Computed values

| Crystal | Symmetry | Method | Result | experiment |
|---|---|---|---|---|
| Mn2NiAs3 | #167 | DFT (r2SCAN) | mass density 6.73 g/cm³; energy above the lowest-energy combination of other phases 67 meV atom⁻¹; cohesive energy 3.62 eV atom⁻¹; DOS at E_F 0.55 per eV per atom | - |
| TlBiSe2 | P-3m1 | r²SCAN+rVV10 | mass density 7.87 g/cm³; cohesive energy 3.01 eV atom⁻¹ | - |
| KVMoO6 | Pnma | DFT (r2SCAN) | mass density 3.71 g/cm³; energy above the lowest-energy combination of other phases 8 meV atom⁻¹; cohesive energy 5.48 eV atom⁻¹ | - |
| CuAuI2 | #12 | r²SCAN+rVV10 | mass density 7.03 g/cm³; cohesive energy 2.77 eV atom⁻¹ | - |
| sodium hexafluoroantimonate(V) | #225 | DFT (r2SCAN) | mass density 2.99 g/cm³; cohesive energy 3.84 eV atom⁻¹ | - |
| Ta3C2N | #166 | DFT (r2SCAN) | mass density 14.72 g/cm³; cohesive energy 8.18 eV atom⁻¹; DOS at E_F 0.269 per eV per atom | - |
| NiCuZn2 | #139 | DFT (r2SCAN) | mass density 8.76 g/cm³; cohesive energy 3.04 eV atom⁻¹; DOS at E_F 0.396 per eV per atom | - |
| KUF4 | P-6 | DFT (r2SCAN) | mass density 6.35 g/cm³; energy above the lowest-energy combination of other phases -35 meV atom⁻¹; cohesive energy 5.32 eV atom⁻¹ | - |
| zinc-blende CdSe | F-43m | r²SCAN+rVV10 | mass density 5.60 g/cm³; energy above the lowest-energy combination of other phases -376 meV atom⁻¹; cohesive energy 2.74 eV atom⁻¹ | density 5.674 g/cm³ (sphalerite); CdSe (P63mc): cohesive energy 108.8 kcal/mol (atomization energy per formula unit) |
| PH2Cl2 | #160 | r²SCAN+D4 | mass density 1.66 g/cm³ | - |
| YFe3 | #166 | DFT (r2SCAN) | mass density 6.74 g/cm³; energy above the lowest-energy combination of other phases 28 meV atom⁻¹; cohesive energy 4.52 eV atom⁻¹; DOS at E_F 0.58 per eV per atom | - |
| Ag3Pb(PO4)2 | #12 | DFT (r2SCAN) | mass density 6.48 g/cm³; energy above the lowest-energy combination of other phases 41 meV atom⁻¹; cohesive energy 4.43 eV atom⁻¹ | - |